Simulation summary

Al₅PtPd₂ (I4/mmm, No. 139) by r2SCAN => K0 154 GPa
HfTi₂PdNi₃P₄ (Pm, No. 6), on the lattice of HfTi2PdNi3As4 by PBEsol => electronic density of states near the Fermi level (within about 0.4 eV) 0.431 states/eV per atom, arithmetic mean of the Voigt and Reuss shear moduli 66.34 GPa, Hill-averaged Young's modulus 165.2 GPa, isotropic Poisson ratio (VRH) 0.245, polycrystalline longitudinal sound velocity 5.396 km/s, polycrystalline transverse sound velocity 3.134 km/s